Relaxed structures from a DFT study of an O vacancy near the interface of amorphous Al2O3 on amorphous SiO2

They can include metastable forms and reference structures, such as a clean host or a free molecule. Learned potentials proposed many of the starting structures, and made any amorphous part.

A reaction's end (Al52H2O147Si35, charge +2), relaxed in r2SCAN:
236
Lattice="11 0 0 0 11 0 0 0 24.3453" pbc="T T T"
Al 5.382 1.008 0.092
Al 2.501 2.882 0.086
O 2.892 6.346 0.17
Si 7.142 7.439 0.234
O 4.19 8.732 0.34
O 1.031 1.952 0.352
Si 8.922 5.188 0.423
O 4.074 2.134 0.473
Al 6.013 4.83 0.542
O 2.36 10.329 0.573
Al 0.839 0.222 0.742
Al 10.53 2.832 0.857
O 7.662 4.373 1.13
O 9.494 1.538 1.24
O 6.079 6.562 1.166
Al 9.885 7.788 1.173
O 8.12 8.334 1.23
Al 3.822 10.063 1.552
O 5.172 0.191 1.716
O 2.63 3.655 1.738
O 9.552 6.08 1.681
O 1.876 8.024 1.652
Al 2.404 6.357 1.889
O 5.437 4.091 2.023
Al 4.178 2.926 2.13
O 10.933 3.578 2.426
O 0.637 10.878 2.518
Al 8.515 1.294 2.597
O 10.551 8.503 2.584
Al 7.477 9.089 2.816
Al 1.289 9.198 2.844
O 7.542 10.837 2.832
Al 7.107 4.102 2.947
Al 5.449 6.777 2.892
Al 10.344 5.182 3.002
O 1.222 5.581 2.953
O 5.892 8.435 3.041
O 7.073 2.272 3.108
O 3.091 9.88 3.147
Al 5.932 0.85 3.239
Al 1.55 3.722 3.151
O 3.697 6.472 3.156
O 4.372 1.97 3.604
O 8.745 4.396 3.631
Al 0.295 0.867 3.913
O 6.315 5.561 3.911
O 9.614 1.449 4.019
O 1.513 2.102 4.066
O 8.466 8.353 4.079
Al 10.254 7.94 4.287
O 2.813 4.086 4.377
O 10.244 6.193 4.492
O 1.013 8.525 4.483
Al 3.015 5.775 4.721
Al 3.882 10.278 4.655
O 5.561 10.831 4.674
Al 3.129 2.362 4.974
Al 9.064 5.051 5.272
O 0.247 10.861 5.431
Al 9.37 2.409 5.475
O 3.012 0.54 5.57
O 3.571 8.789 5.597
O 10.53 3.755 5.698
Al 6.18 5.87 5.726
Al 7.819 8.128 5.716
O 4.35 5.745 5.834
O 7.984 6.309 5.902
Al 1.894 8.333 5.947
O 8.171 3.584 6.022
O 1.933 6.579 6.129
O 7.975 9.951 6.11
O 6.103 7.658 6.193
O 9.94 8.377 6.177
Al 6.498 10.961 6.215
Al 9.692 10.401 6.392
Al 1.614 0.156 6.535
O 9.552 1.199 6.723
O 6.524 1.556 6.739
O 3.387 3.026 6.688
Al 4.71 8.461 6.888
O 6.015 4.535 7.008
Al 6.992 3.103 7.189
O 5.585 9.931 7.243
Al 4.279 4.552 7.26
O 1.672 9.532 7.325
Al 10.695 3.995 7.417
O 9.765 5.549 7.585
Al 10.081 7.349 7.605
O 1.249 1.428 7.692
O 1.35 4.289 7.782
H 8.806 5.486 7.914
Al 1.877 5.965 7.851
O 10.057 10.378 8.18
Al 10.547 1.162 8.32
Al 2.426 2.84 8.258
O 3.543 5.869 8.352
O 0.614 7.125 8.441
H 7.601 5.673 8.496
O 3.942 8.74 8.505
O 9.959 2.87 8.561
O 8.777 8.013 8.611
O 7.241 3.233 9.003
O 4.164 3.593 8.975
Al 2.396 9.401 9.006
Al 5.616 9.646 8.988
Al 8.824 9.685 9.239
Al 7.514 7 9.342
O 7.258 10.447 9.287
O 4.985 0.16 9.7
O 6.124 8.019 9.69
O 1.83 2.738 9.947
Al 8.793 3.034 9.887
Al 5.708 3.666 9.854
O 2.416 10.867 9.979
O 10.874 0.917 10.19
Al 3.653 5.37 10.18
O 1.727 5.482 10.169
Al 0.713 6.929 10.281
Al 6.584 0.7 10.45
O 5.529 5.302 10.425
O 1.88 8.28 10.353
O 8.383 1.414 10.649
Al 1.599 1.243 10.857
O 9.75 4.059 10.927
O 9.32 9.919 10.872
O 5.89 2.411 11.116
O 7.734 6.711 11.056
O 10.255 7.265 11.072
Al 4 10.84 11.127
Si 9.65 0.429 11.191
O 3.952 6.903 11.164
Al 1.455 3.962 11.287
Al 5.8 6.985 11.274
O 3.266 4.153 11.685
Si 2.901 8.032 11.678
O 3.683 9.358 11.947
O 5.856 10.93 11.903
O 3.074 1.018 12.066
Si 8.998 7.099 12.063
O 0.878 2.344 12.22
O 7.606 3.925 12.188
Si 9.175 4.314 12.442
Si 6.4 2.979 12.624
O 0.832 4.979 12.581
O 9.986 0.721 12.72
O 1.908 7.394 12.757
O 6.008 7.74 12.829
O 9.214 5.803 13
O 8.553 8.282 13.055
O 5.283 3.91 13.315
Si 3.665 4.052 13.288
Si 10.729 2.031 13.372
Si 6.1 0.243 13.486
O 6.868 1.694 13.483
O 9.729 3.268 13.506
Si 1.569 6 13.573
Si 3.224 1.124 13.716
Si 7.097 8.41 13.812
O 3.097 2.71 14.011
O 3.014 5.338 14.021
O 4.654 0.52 14.14
O 6.89 10.018 14.11
O 2.118 0.22 14.439
O 0.601 6.418 14.757
O 0.113 1.689 14.877
O 7.119 7.731 15.267
Si 1.058 0.604 15.621
O 0.256 10.331 16.138
Si 10.941 6.514 16.221
O 9.759 5.426 16.433
O 10.305 7.984 16.459
O 1.836 1.298 16.82
Si 6.879 7.844 16.867
O 5.392 7.297 17.19
O 1.132 6.255 17.262
Si 10.677 9.328 17.276
O 7.092 9.42 17.315
O 8.145 1.188 17.612
O 7.784 6.725 17.6
O 1.705 3.72 17.672
Si 8.823 5.506 17.769
O 3.194 8.31 17.89
O 8.173 4.008 17.962
Si 1.87 2.199 18.148
O 9.448 9.993 18.057
Si 7.961 10.592 18.094
Si 1.871 5.221 18.241
O 3.427 5.677 18.233
Si 4.219 7.104 18.256
O 0.712 8.974 18.444
Si 8 2.517 18.605
O 3.302 1.991 18.873
O 9.765 6.033 18.982
Si 2.212 8.983 18.976
O 0.748 1.671 19.221
O 6.516 2.282 19.245
O 2.645 10.495 19.238
O 7.295 10.768 19.575
O 1.143 5.223 19.697
O 4.73 7.259 19.807
Si 3.34 0.761 19.932
O 9.054 2.43 19.863
Si 6.337 0.949 20.169
O 4.841 0.386 20.256
Si 10.698 5.72 20.267
O 2.346 8.102 20.329
Si 0.804 1.352 20.831
Si 3.681 7.508 21.024
O 9.771 4.693 21.096
O 2.39 1.18 21.206
Si 9.604 3.124 21.233
O 0.014 6.846 21.347
O 10.988 0.063 21.353
O 0.089 2.575 21.599
O 6.637 1.357 21.679
O 3.373 6.187 21.889
O 4.309 8.608 22.035
O 9.873 8.935 22.169
O 8.599 2.841 22.469
Si 0.014 7.853 22.585
Si 10.085 10.473 22.575
O 8.673 0.223 22.758
Si 7.734 1.525 22.83
O 1.507 8.395 22.891
O 2.493 4.068 23.227
Si 3.434 5.363 23.268
Si 5.06 9.157 23.317
O 5.12 10.729 23.345
O 6.479 8.39 23.503
O 4.967 4.915 23.572
O 8.026 6.255 23.883
O 10.538 7.286 24.035
O 10.769 10.436 24.037
O 6.913 1.744 24.209
O 10.036 4.206 24.253
Al 2.391 8.438 24.34

A reaction's end (Al52H2O147Si35, charge +2), relaxed in r2SCAN:
236
Lattice="11 0 0 0 11 0 0 0 24.3453" pbc="T T T"
Al 5.373 1.016 0.098
Al 2.507 2.906 0.098
O 2.891 6.342 0.16
Si 7.15 7.425 0.229
O 4.195 8.719 0.323
O 1.047 1.97 0.373
O 4.068 2.146 0.493
Si 8.943 5.178 0.451
Al 6.042 4.81 0.567
O 2.365 10.309 0.57
Al 0.862 0.231 0.732
Al 10.54 2.84 0.872
O 9.486 1.558 1.23
O 7.693 4.372 1.184
O 6.088 6.552 1.158
Al 9.889 7.765 1.187
O 8.128 8.321 1.222
Al 3.836 10.05 1.542
O 1.863 7.999 1.646
O 5.171 0.192 1.71
O 2.635 3.709 1.737
O 9.578 6.061 1.711
Al 2.399 6.328 1.887
O 5.458 4.087 2.047
Al 4.176 2.952 2.148
O 10.93 3.6 2.438
O 0.638 10.885 2.5
Al 8.521 1.301 2.595
O 10.543 8.528 2.57
Al 7.47 9.107 2.788
Al 1.287 9.206 2.816
O 7.533 10.853 2.798
Al 5.451 6.789 2.871
Al 7.137 4.122 3.006
O 1.257 5.583 3.037
O 5.882 8.453 2.994
O 7.093 2.284 3.137
Al 10.315 5.17 3.085
O 3.707 6.474 3.124
O 3.091 9.879 3.13
Al 5.939 0.863 3.232
Al 1.55 3.717 3.171
O 4.389 1.967 3.601
O 8.752 4.402 3.776
Al 0.308 0.873 3.905
O 6.318 5.594 3.905
O 9.617 1.423 4.011
O 1.566 2.074 4.009
O 8.454 8.417 4.072
Al 10.241 7.994 4.284
O 2.846 4.068 4.374
O 10.234 6.258 4.489
O 1.004 8.574 4.462
Al 3.876 10.297 4.63
Al 2.983 5.779 4.665
O 5.564 10.821 4.655
Al 3.152 2.359 4.969
Al 9.394 2.439 5.441
O 0.264 10.895 5.441
Al 9.138 5.167 5.462
O 3.031 0.556 5.575
O 10.694 3.612 5.607
O 3.549 8.831 5.596
Al 6.16 5.932 5.707
Al 7.783 8.185 5.698
O 4.325 5.765 5.795
O 7.933 6.397 5.902
Al 1.874 8.358 5.922
O 1.915 6.601 6.068
O 7.966 9.986 6.132
Al 6.493 0.001 6.192
O 8.317 3.639 6.177
O 6.053 7.729 6.155
O 9.954 8.435 6.17
Al 9.7 10.415 6.389
Al 1.631 0.17 6.537
O 6.528 1.628 6.609
O 9.549 1.224 6.726
O 3.413 3.029 6.697
Al 4.693 8.535 6.88
O 6.006 4.575 6.983
Al 6.99 3.152 7.148
Al 4.264 4.591 7.216
O 9.983 5.572 7.16
Al 10.73 4.01 7.304
O 1.682 9.542 7.329
O 5.579 10 7.258
Al 10.058 7.265 7.52
O 1.277 1.43 7.713
Al 1.83 5.97 7.747
O 1.374 4.277 7.802
O 10.065 10.409 8.181
Al 10.56 1.189 8.286
Al 2.435 2.857 8.257
O 3.494 5.905 8.312
O 0.605 7.116 8.444
O 3.966 8.765 8.524
O 10.013 2.93 8.587
H 7.729 5.567 8.61
O 8.812 7.992 8.601
O 7.157 3.144 8.987
O 4.138 3.655 9.002
Al 2.403 9.405 8.995
Al 5.642 9.65 8.992
Al 8.841 9.667 9.204
Al 7.559 6.946 9.309
O 7.28 10.458 9.313
O 5.002 0.162 9.729
O 6.172 8.007 9.671
Al 8.729 2.99 9.762
Al 5.676 3.66 9.876
O 1.875 2.734 9.97
O 2.433 10.855 9.992
Al 3.663 5.396 10.117
O 10.889 0.93 10.178
O 1.75 5.466 10.234
Al 0.76 6.933 10.236
O 5.536 5.303 10.435
O 1.882 8.297 10.363
Al 6.589 0.698 10.474
H 9.846 5.026 10.614
O 8.411 1.445 10.666
Al 1.611 1.23 10.842
O 9.355 9.902 10.844
O 9.509 4.173 10.949
O 7.75 6.704 11.067
O 3.966 6.918 11.132
O 10.262 7.056 11.055
Al 3.997 10.822 11.139
Si 9.677 0.413 11.166
O 5.902 2.432 11.172
Al 5.818 6.993 11.244
Al 1.573 3.942 11.326
Si 2.908 8.022 11.68
O 3.318 4.135 11.752
O 5.864 10.924 11.928
O 3.678 9.35 11.985
O 3.072 1.003 12.083
Si 8.994 7.104 12.069
O 0.873 2.333 12.206
O 7.509 3.981 12.389
Si 9.04 4.339 12.631
O 0.811 4.92 12.591
O 10.005 0.683 12.704
Si 6.337 2.95 12.713
O 1.911 7.347 12.737
O 6.031 7.73 12.815
O 8.576 8.307 13.04
O 9.201 5.837 13.076
Si 10.747 1.986 13.359
Si 3.627 4.018 13.369
Si 6.088 0.218 13.514
O 6.867 1.664 13.528
O 9.718 3.213 13.479
O 5.233 3.838 13.462
Si 1.536 5.972 13.571
Si 3.201 1.09 13.735
Si 7.109 8.399 13.81
O 3.024 2.669 14.051
O 2.957 5.305 14.079
O 6.881 9.995 14.136
O 4.641 0.507 14.16
O 2.097 0.172 14.447
O 0.545 6.426 14.724
O 0.111 1.669 14.87
O 7.151 7.701 15.255
Si 1.049 0.584 15.633
Si 10.924 6.511 16.209
O 0.233 10.331 16.168
O 9.744 5.419 16.418
O 10.291 7.979 16.464
O 1.838 1.299 16.809
Si 6.886 7.829 16.855
O 1.136 6.242 17.22
O 5.389 7.299 17.159
Si 10.668 9.31 17.3
O 7.104 9.405 17.297
O 8.155 1.168 17.612
O 7.772 6.703 17.599
O 1.707 3.72 17.66
Si 8.819 5.491 17.767
O 3.196 8.309 17.881
O 8.177 3.99 17.952
Si 1.867 2.2 18.141
O 9.444 9.966 18.094
Si 7.959 10.575 18.099
Si 1.874 5.224 18.22
O 3.43 5.677 18.206
Si 4.224 7.103 18.238
O 0.714 8.939 18.451
Si 8 2.5 18.602
O 3.296 1.986 18.869
O 9.771 6.027 18.965
Si 2.217 8.971 18.977
O 0.737 1.678 19.203
O 6.509 2.266 19.225
O 2.633 10.492 19.218
O 7.272 10.751 19.567
O 1.15 5.245 19.677
O 4.746 7.251 19.785
Si 3.327 0.753 19.926
O 9.046 2.421 19.862
Si 6.324 0.941 20.164
O 4.827 0.38 20.254
Si 10.703 5.725 20.259
O 2.37 8.093 20.328
Si 0.785 1.341 20.812
Si 3.712 7.505 21.017
O 9.783 4.686 21.075
O 2.369 1.162 21.193
Si 9.6 3.121 21.232
O 10.951 0.052 21.296
O 0.003 6.853 21.34
O 0.08 2.56 21.596
O 6.632 1.363 21.666
O 3.423 6.187 21.89
O 4.34 8.62 22.01
O 9.867 8.936 22.181
O 8.587 2.851 22.46
Si 0.009 7.851 22.591
Si 10.077 10.484 22.555
O 8.662 0.23 22.745
Si 7.724 1.534 22.824
O 1.507 8.382 22.889
O 2.515 4.067 23.212
Si 3.462 5.359 23.271
Si 5.074 9.154 23.311
O 5.134 10.727 23.351
O 6.489 8.376 23.495
O 4.987 4.901 23.597
O 8.038 6.23 23.898
O 10.534 7.278 24.039
O 10.798 10.49 23.991
O 6.896 1.766 24.196
O 10.048 4.202 24.25
Al 2.395 8.408 24.339

A reaction's end (Al52H2O147Si35, charge +2), relaxed in r2SCAN:
236
Lattice="11 0 0 0 11 0 0 0 24.3453" pbc="T T T"
Al 2.394 8.407 0.001
Al 5.369 1.024 0.103
Al 2.502 2.91 0.101
O 2.886 6.345 0.172
Si 7.145 7.436 0.232
O 4.194 8.718 0.336
O 1.043 1.972 0.379
O 4.064 2.152 0.503
Si 8.944 5.193 0.455
Al 6.039 4.821 0.567
O 2.367 10.311 0.571
Al 0.864 0.23 0.73
Al 10.534 2.848 0.871
O 9.479 1.566 1.228
O 7.69 4.383 1.181
O 6.082 6.563 1.163
Al 9.883 7.781 1.192
O 8.119 8.331 1.231
Al 3.834 10.056 1.544
O 5.173 0.195 1.717
O 2.627 3.719 1.74
O 9.576 6.076 1.718
O 1.848 7.999 1.651
Al 2.39 6.33 1.896
O 5.457 4.096 2.05
Al 4.17 2.964 2.153
O 10.925 3.613 2.438
O 0.641 10.883 2.498
Al 8.516 1.304 2.591
O 10.527 8.538 2.586
Al 7.461 9.106 2.799
Al 1.284 9.203 2.827
O 7.534 10.852 2.813
Al 5.437 6.798 2.871
Al 7.135 4.127 2.998
O 5.869 8.462 3.013
O 7.088 2.287 3.138
Al 10.308 5.18 3.091
O 1.25 5.59 3.059
O 3.697 6.474 3.136
O 3.092 9.877 3.133
Al 5.934 0.869 3.235
Al 1.541 3.719 3.172
O 4.381 1.973 3.601
O 8.744 4.421 3.757
Al 0.302 0.867 3.899
O 6.317 5.607 3.902
O 9.62 1.438 4
O 1.54 2.082 4.026
O 8.432 8.382 4.081
Al 10.234 7.984 4.29
O 2.836 4.061 4.373
O 10.22 6.251 4.521
O 1.004 8.547 4.465
Al 3.884 10.289 4.634
Al 2.959 5.77 4.676
O 5.566 10.853 4.676
Al 3.139 2.352 4.97
Al 9.387 2.438 5.438
O 0.257 10.871 5.42
Al 9.13 5.128 5.464
O 3.019 0.542 5.563
O 10.625 3.681 5.632
O 3.547 8.81 5.583
Al 6.125 5.906 5.689
Al 7.767 8.171 5.708
O 4.312 5.732 5.797
Al 1.874 8.342 5.927
O 7.913 6.364 5.964
O 8.238 3.605 6.101
O 1.912 6.591 6.102
O 7.953 9.973 6.135
Al 6.486 0.004 6.226
O 6.042 7.695 6.177
O 9.941 8.425 6.165
Al 9.693 10.411 6.367
Al 1.622 0.151 6.526
O 9.541 1.208 6.692
O 3.411 3.009 6.69
O 6.507 1.589 6.793
Al 4.67 8.506 6.88
O 6.008 4.57 6.997
Al 7.006 3.141 7.194
Al 4.259 4.562 7.232
O 5.552 9.97 7.237
Al 10.721 4.028 7.348
O 9.878 5.558 7.261
O 1.674 9.529 7.321
Al 10.088 7.266 7.511
O 1.268 1.42 7.684
O 1.382 4.274 7.773
Al 1.849 5.965 7.805
H 7.636 6.006 7.91
Al 2.424 2.833 8.245
O 10.078 10.404 8.151
Al 10.554 1.192 8.272
O 3.52 5.886 8.325
O 0.601 7.123 8.44
O 9.997 2.898 8.532
H 7.288 5.636 8.508
O 3.943 8.756 8.517
O 8.8 8.005 8.57
O 7.267 3.351 9.007
O 4.165 3.625 8.983
Al 2.378 9.392 9.004
Al 5.592 9.674 8.974
Al 8.851 9.713 9.181
O 7.257 10.425 9.268
Al 7.548 7.164 9.408
O 4.99 0.183 9.702
O 6.109 8.045 9.719
Al 8.831 3.051 9.844
O 1.853 2.729 9.945
Al 5.706 3.661 9.865
O 2.419 10.852 9.982
Al 3.639 5.352 10.137
O 10.88 0.927 10.163
O 1.724 5.467 10.178
Al 0.712 6.916 10.251
Al 6.599 0.689 10.445
O 5.55 5.318 10.385
O 1.877 8.268 10.355
O 8.388 1.421 10.592
Al 1.601 1.235 10.843
O 9.323 9.922 10.826
O 9.745 4.058 10.932
O 7.767 6.662 11.028
Si 9.654 0.434 11.149
O 5.915 2.406 11.112
O 10.269 7.26 11.071
Al 3.998 10.829 11.12
O 3.94 6.874 11.152
Al 1.471 3.952 11.286
Al 5.769 6.953 11.274
O 3.285 4.139 11.679
Si 2.9 8.015 11.671
O 3.71 9.332 11.923
O 5.873 10.912 11.893
O 3.077 1 12.066
Si 9.026 7.078 12.066
O 0.881 2.327 12.21
O 7.604 3.935 12.226
Si 9.178 4.299 12.45
Si 6.413 2.963 12.633
O 0.85 4.961 12.59
O 9.967 0.718 12.684
O 1.927 7.389 12.773
O 6.024 7.691 12.822
O 9.23 5.791 13.006
O 8.551 8.269 13.029
O 5.285 3.88 13.32
Si 3.668 4.035 13.285
Si 10.728 2.009 13.356
Si 6.109 0.223 13.476
O 6.887 1.67 13.475
O 9.74 3.253 13.508
Si 1.584 5.988 13.577
Si 3.229 1.11 13.715
Si 7.101 8.383 13.806
O 3.092 2.696 14.007
O 3.03 5.325 14.021
O 4.666 0.512 14.128
O 6.883 9.987 14.1
O 2.134 0.2 14.446
O 0.612 6.404 14.761
O 0.107 1.643 14.856
O 7.133 7.709 15.261
Si 1.066 0.587 15.62
Si 10.952 6.505 16.224
O 0.275 10.315 16.155
O 9.771 5.416 16.435
O 10.311 7.974 16.458
O 1.835 1.312 16.805
Si 6.889 7.832 16.863
O 5.399 7.291 17.183
O 1.143 6.255 17.266
Si 10.683 9.312 17.286
O 7.104 9.409 17.305
O 8.156 1.177 17.613
O 7.792 6.712 17.597
O 1.706 3.724 17.678
Si 8.832 5.495 17.77
O 3.199 8.3 17.889
O 8.181 3.997 17.96
Si 1.867 2.2 18.142
O 9.454 9.979 18.063
Si 7.967 10.582 18.094
Si 1.879 5.223 18.249
O 3.438 5.672 18.239
Si 4.229 7.099 18.255
O 0.713 8.948 18.456
Si 8.004 2.507 18.604
O 3.297 1.984 18.87
O 9.772 6.026 18.983
Si 2.217 8.97 18.977
O 0.74 1.669 19.207
O 6.516 2.271 19.234
O 2.644 10.487 19.219
O 7.287 10.757 19.568
O 1.152 5.233 19.706
O 4.747 7.261 19.803
Si 3.333 0.75 19.925
O 9.051 2.424 19.866
Si 6.333 0.942 20.164
O 4.835 0.382 20.253
Si 10.702 5.72 20.273
O 2.362 8.095 20.333
Si 0.79 1.34 20.815
Si 3.704 7.512 21.025
O 9.779 4.687 21.095
O 2.374 1.156 21.195
Si 9.605 3.119 21.236
O 10.951 0.058 21.313
O 0.002 6.85 21.354
O 0.089 2.564 21.596
O 6.635 1.358 21.671
O 3.413 6.195 21.9
O 4.325 8.627 22.024
O 9.866 8.937 22.186
O 8.599 2.839 22.471
Si 0.006 7.852 22.597
Si 10.074 10.483 22.564
O 8.656 0.22 22.763
Si 7.725 1.529 22.83
O 1.503 8.384 22.9
O 2.509 4.072 23.219
Si 3.454 5.364 23.277
Si 5.065 9.16 23.318
O 5.12 10.733 23.362
O 6.484 8.388 23.499
O 4.98 4.907 23.603
O 8.034 6.243 23.904
O 10.527 7.285 24.047
O 10.791 10.483 24.005
O 6.894 1.768 24.201
O 10.047 4.216 24.255

A reaction's end (Al52H2O147Si35, charge +2), relaxed in HSE06:
236
Lattice="11 0 0 0 11 0 0 0 24.3453" pbc="T T T"
Al 2.381 8.438 0.009
Al 5.387 1.011 0.09
Al 2.506 2.882 0.099
O 2.894 6.342 0.187
Si 7.136 7.437 0.255
O 4.176 8.743 0.344
O 1.034 1.958 0.366
Si 8.91 5.182 0.436
O 4.08 2.135 0.481
Al 6.008 4.837 0.558
O 2.337 10.324 0.588
Al 0.821 0.229 0.752
Al 10.53 2.829 0.872
O 7.652 4.375 1.145
O 6.074 6.562 1.185
Al 9.879 7.778 1.183
O 8.118 8.324 1.249
O 9.514 1.525 1.266
Al 3.808 10.078 1.549
O 5.168 0.195 1.717
O 2.637 3.647 1.749
O 9.557 6.07 1.682
O 1.88 8.019 1.665
Al 2.411 6.355 1.903
O 5.437 4.088 2.034
Al 4.182 2.92 2.138
O 10.938 3.579 2.433
O 0.632 10.876 2.528
Al 8.517 1.288 2.609
O 10.556 8.493 2.586
Al 7.478 9.085 2.831
Al 1.29 9.2 2.847
O 7.537 10.834 2.837
Al 5.453 6.77 2.912
Al 7.105 4.098 2.954
Al 10.349 5.178 3.006
O 1.227 5.575 2.956
O 7.074 2.266 3.107
O 5.905 8.421 3.064
O 3.092 9.888 3.149
Al 5.931 0.847 3.24
Al 1.554 3.722 3.157
O 3.701 6.466 3.17
O 4.37 1.967 3.611
O 8.746 4.391 3.633
Al 0.294 0.869 3.921
O 6.318 5.551 3.923
O 9.613 1.446 4.031
O 1.511 2.105 4.072
O 8.477 8.362 4.087
Al 10.259 7.939 4.291
O 2.812 4.084 4.386
O 10.241 6.192 4.488
O 1.014 8.529 4.489
Al 3.025 5.77 4.733
Al 3.88 10.289 4.655
O 5.56 10.835 4.678
Al 3.126 2.363 4.979
Al 9.062 5.051 5.269
O 0.247 10.862 5.437
Al 9.369 2.414 5.479
O 3.007 0.545 5.572
O 3.577 8.802 5.6
O 10.524 3.763 5.7
Al 6.185 5.87 5.736
Al 7.83 8.128 5.721
O 4.358 5.742 5.843
O 7.988 6.309 5.903
Al 1.903 8.337 5.948
O 8.174 3.588 6.028
O 1.947 6.584 6.134
O 7.981 9.952 6.11
O 6.112 7.658 6.2
O 9.938 8.372 6.183
Al 6.505 10.96 6.215
Al 9.692 10.407 6.394
Al 1.613 0.156 6.539
O 9.56 1.204 6.723
O 6.544 1.554 6.728
O 3.386 3.028 6.694
Al 4.722 8.473 6.883
O 6.015 4.528 7.006
Al 6.993 3.101 7.189
O 5.599 9.934 7.249
Al 4.282 4.55 7.267
O 1.68 9.534 7.328
Al 10.689 3.997 7.417
O 9.762 5.552 7.591
Al 10.081 7.351 7.613
O 1.252 1.429 7.694
O 1.344 4.29 7.78
H 8.808 5.483 7.888
Al 1.878 5.963 7.856
O 10.05 10.386 8.179
Al 10.551 1.165 8.315
Al 2.422 2.847 8.255
O 3.541 5.862 8.353
O 0.612 7.115 8.445
H 7.565 5.689 8.486
O 3.952 8.745 8.497
O 9.957 2.87 8.559
O 8.778 8.019 8.614
O 7.237 3.23 9.001
O 4.171 3.596 8.978
Al 2.408 9.4 9.007
Al 5.62 9.644 8.993
Al 8.824 9.69 9.24
Al 7.513 7.006 9.341
O 7.256 10.442 9.303
O 4.988 0.154 9.708
O 6.124 8.02 9.695
O 1.842 2.737 9.946
Al 8.787 3.024 9.878
Al 5.713 3.667 9.86
O 2.42 10.863 9.98
O 10.878 0.92 10.182
Al 3.659 5.366 10.176
O 1.733 5.478 10.167
Al 0.718 6.924 10.288
O 1.889 8.273 10.346
O 5.531 5.301 10.426
Al 6.582 0.695 10.461
O 8.385 1.408 10.64
Al 1.602 1.242 10.851
O 9.708 4.057 10.925
O 9.332 9.924 10.866
O 5.904 2.413 11.122
O 7.738 6.715 11.051
O 10.26 7.267 11.074
Al 3.998 10.835 11.129
Si 9.655 0.433 11.18
O 3.957 6.896 11.158
Al 1.475 3.959 11.288
Al 5.804 6.981 11.269
O 3.274 4.151 11.688
Si 2.907 8.024 11.669
O 3.686 9.349 11.937
O 5.844 10.935 11.909
O 3.067 1.004 12.069
Si 9 7.097 12.059
O 0.88 2.345 12.208
O 7.59 3.933 12.236
Si 9.16 4.312 12.444
Si 6.394 2.972 12.641
O 0.841 4.979 12.57
O 9.989 0.728 12.705
O 1.915 7.386 12.747
O 6.006 7.729 12.824
O 9.219 5.802 12.99
O 8.546 8.273 13.054
O 5.271 3.89 13.331
Si 3.659 4.043 13.293
Si 10.732 2.033 13.358
Si 6.089 0.236 13.492
O 6.857 1.684 13.493
O 9.739 3.271 13.498
Si 1.572 5.996 13.566
Si 3.218 1.116 13.717
Si 7.089 8.401 13.807
O 3.087 2.7 14.005
O 3.009 5.328 14.022
O 4.646 0.514 14.145
O 6.878 10.006 14.102
O 2.116 0.212 14.442
O 0.604 6.418 14.746
O 0.113 1.681 14.86
O 7.1 7.727 15.261
Si 1.056 0.607 15.615
O 0.261 10.34 16.148
Si 10.949 6.519 16.21
O 9.765 5.437 16.426
O 10.325 7.991 16.452
O 1.832 1.321 16.8
Si 6.875 7.843 16.86
O 1.141 6.256 17.244
O 5.392 7.303 17.203
Si 10.687 9.329 17.277
O 7.101 9.417 17.3
O 8.146 1.184 17.593
O 7.78 6.72 17.581
O 1.705 3.731 17.677
Si 8.821 5.507 17.753
O 8.175 4.006 17.934
O 3.202 8.314 17.907
O 9.451 9.991 18.049
Si 1.872 2.208 18.133
Si 7.965 10.591 18.076
Si 1.87 5.232 18.236
O 3.425 5.683 18.234
Si 4.22 7.105 18.267
O 0.72 8.975 18.445
Si 8.002 2.518 18.578
O 3.306 1.995 18.848
O 9.752 6.035 18.973
Si 2.217 8.989 18.985
O 0.756 1.675 19.203
O 6.521 2.284 19.222
O 2.639 10.504 19.234
O 7.289 10.769 19.548
O 1.132 5.251 19.685
O 9.056 2.438 19.832
O 4.729 7.245 19.818
Si 3.339 0.774 19.912
Si 6.336 0.951 20.142
O 4.839 0.396 20.228
Si 10.686 5.731 20.258
O 2.361 8.118 20.343
Si 0.81 1.363 20.811
Si 3.687 7.506 21.035
O 9.766 4.695 21.076
O 2.396 1.202 21.184
Si 9.6 3.127 21.204
O 0.001 0.077 21.339
O 10.993 6.848 21.349
O 0.084 2.583 21.569
O 6.634 1.345 21.654
O 3.376 6.191 21.906
O 4.327 8.599 22.043
O 9.887 8.952 22.152
O 8.591 2.837 22.432
Si 0.003 7.855 22.586
Si 10.096 10.488 22.557
O 8.682 0.231 22.731
Si 7.732 1.522 22.799
O 1.498 8.375 22.909
O 2.503 4.068 23.243
Si 3.437 5.366 23.283
Si 5.057 9.158 23.329
O 5.109 10.728 23.355
O 6.475 8.397 23.536
O 4.969 4.921 23.587
O 8.009 6.248 23.902
O 10.505 7.3 24.031
O 10.775 10.462 24.016
O 6.917 1.735 24.18
O 10.01 4.187 24.266
